Simulation summary

C-type scandium oxide by DFT (r2SCAN) (remark: doubtful) → hole effective mass (harmonic mean over directions) 1.729 mₑ
Cu2ScAlO4 (C2/m), on the lattice of Cu2InAlO4 by PBE+U (remark: doubtful) → hole effective mass (harmonic mean over directions) 4.292 mₑ
KBiO2 (R-3m), at 5 GPa by r2SCAN+D3(BJ) (remark: doubtful) → hole effective mass (harmonic mean over directions) 2.016 mₑ
Ga6Al2NP7 (Pm) by PBE+D3(BJ) → hole effective mass (harmonic mean over directions) 0.224 mₑ
SnC2O6 (C2) by mBJ → hole effective mass (harmonic mean over directions) 2.352 mₑ
CdMg2ZnS3Se (Cm), (001) plane strained biaxially by +1.2% by PBEsol+D3(BJ) → hole effective mass (harmonic mean over directions) 0.476 mₑ, E_strain 0.931 meV/atom, avg. in-plane stress (+ = tension) 0.605 GPa
Ta2O5 (Cmmm) by SCAN → hole effective mass (harmonic mean over directions) 2.109 mₑ
HfGeSi2O8 (Pm) by DFT (PBEsol) → hole effective mass (harmonic mean over directions) 1.583 mₑ
InGa2AlSe4 (P3m1), (0001) plane strained biaxially by -1% by DFT-LDA → hole effective mass (harmonic mean over directions) 0.271 mₑ
GeSi3 (P3m1), at 2 GPa by DFT (PBE) → hole effective mass (harmonic mean over directions) 0.212 mₑ
CsRbSc2Se4 (C2/m) by DFT (PBE) → hole effective mass (harmonic mean over directions) 0.398 mₑ
MgZnO2 (Pmn21), +2% biaxial strain in the (001) plane by SCAN → hole effective mass (harmonic mean over directions) 0.927 mₑ
In2SeS (R3m) by r2SCAN+rVV10 → hole effective mass (harmonic mean over directions) 0.292 mₑ
antifluorite potassium selenide by TASK (remark: doubtful) → hole effective mass (harmonic mean over directions) 4.326 mₑ
Zn2SO (Cm), applied [001]–[100] shear of +3% by DFT (PBEsol) → hole effective mass (harmonic mean over directions) 0.428 mₑ, E_strain 1.345 meV/atom, σ_shear 0.947 GPa
In3ScO6 (R3) by DFT (PBE) (remark: doubtful) → hole effective mass (harmonic mean over directions) 2.086 mₑ
In2PCl (P-6m2) by DFT (r2SCAN) → hole effective mass (harmonic mean over directions) 1.307 mₑ
Sr2AlNbO6 (P4/mmm) by PW91 → hole effective mass (harmonic mean over directions) 1.255 mₑ
CaSrTi2O6 (Amm2) by DFT-LDA → hole effective mass (harmonic mean over directions) 1.171 mₑ
SnSi4C5 (R3m), +1.2% biaxial strain in the (11-20) plane by DFT (PBEsol) → hole effective mass (harmonic mean over directions) 0.594 mₑ, E_strain 4.808 meV/atom, avg. in-plane stress (+ = tension) 5.632 GPa
antiperovskite Na3OCl, (111) plane strained biaxially by +2% by DFT (PBEsol) → hole effective mass (harmonic mean over directions) 1.687 mₑ, E_strain 2.766 meV/atom, avg. in-plane stress (+ = tension) 1.296 GPa
SrZn2P2 (P-3m1), applied [11-20]–[0001] shear of +4.5% by DFT (PBEsol) → hole effective mass (harmonic mean over directions) 0.223 mₑ, E_strain 4.513 meV/atom, σ_shear 1.635 GPa
Ta3VO10 (Pm), (001) plane strained biaxially by +1.2% by DFT-LDA → hole effective mass (harmonic mean over directions) 2.397 mₑ, E_strain 3.432 meV/atom, avg. in-plane stress (+ = tension) 3.433 GPa
InBN2 (R3m), at 5 GPa by DFT (PBEsol) → hole effective mass (harmonic mean over directions) 0.363 mₑ